OH-terminated SiO2(101) (α-cristobalite, single silanols, 4.9 OH nm⁻²), etch step (*O)3TiF + HCl(g) → (*O)2TiClF···*OH (HCl adding across the Ti-O back bond; Ti in place of the reacting Si atom), cell area 1.63 nm² by rev-vdW-DF2//r2SCAN+rVV10 (remark: r2SCAN+rVV10 missed its lab check on barriers) → activation energy Ea with respect to the adsorbed reactant state 0.60 eV, barrier height relative to the separated reactants 0.13 eV, reverse barrier height 0.41 eV